With r2SCAN+SOC, we obtain for VCoGa [P-62m] a magnetic anisotropy constant K of 0.13 MJ/m³ and a magnetic anisotropy energy (MAE) of 0.023 meV per magnetic atom.
Calculations on Mn2O6PbSn [R3] with r2SCAN+SOC yield a magnetic anisotropy constant K of 0.0057 MJ/m³ and a magnetic anisotropy energy (MAE) of 0.0022 meV per magnetic atom.
With r2SCAN+SOC, we obtain for FeZr [Pm-3m] a magnetic anisotropy constant K of 0.26 MJ/m³ and a magnetic anisotropy energy (MAE) of 0.053 meV per magnetic atom.
Calculations on Ti4TaCo [Cmmm] with r2SCAN+SOC yield a magnetic anisotropy constant K of 1.08 MJ/m³ and a magnetic anisotropy energy (MAE) of 0.65 meV per magnetic atom.
With r2SCAN+SOC, we obtain for Co4Sb2Y [P4_2/mnm] a magnetic anisotropy constant K of 1.56 MJ/m³, a magnetic anisotropy energy (MAE) of 0.28 meV per magnetic atom, an anisotropy field of 6.3 T, a magnetic hardness parameter of 2.25 and a theoretical (BH)_max of 77 kJ/m³.
With r2SCAN+SOC, we obtain for BiCa3O14Ru4 [R-3m] a magnetic anisotropy constant K of -4.16 MJ/m³ and a magnetic anisotropy energy (MAE) of -1.7 meV per magnetic atom.
With r2SCAN+SOC, we obtain for Co8Mg3Mn [R3m] a magnetic anisotropy constant K of -0.022 MJ/m³ and a magnetic anisotropy energy (MAE) of -0.0024 meV per magnetic atom.
Calculations on AsFeHLiO5 [P-1] with r2SCAN+SOC yield a magnetic anisotropy constant K of 0.11 MJ/m³ and a magnetic anisotropy energy (MAE) of 0.067 meV per magnetic atom.
With r2SCAN+SOC, we obtain for Ba2HO9V3 [P2_1/m] a magnetic anisotropy constant K of 0.040 MJ/m³ and a magnetic anisotropy energy (MAE) of 0.051 meV per magnetic atom.
Calculations on Ni5Zn [C2/m] with r2SCAN+SOC yield a magnetic anisotropy constant K of 0.038 MJ/m³ and a magnetic anisotropy energy (MAE) of 0.0031 meV per magnetic atom.
With r2SCAN+SOC, we obtain for Ga2NiPd8 [C2/m] a magnetic anisotropy constant K of 0.20 MJ/m³ and a magnetic anisotropy energy (MAE) of 0.20 meV per magnetic atom.
With r2SCAN+SOC, we obtain for Fe9V2Zr [R-3m] a magnetic anisotropy constant K of -0.091 MJ/m³ and a magnetic anisotropy energy (MAE) of -0.0083 meV per magnetic atom.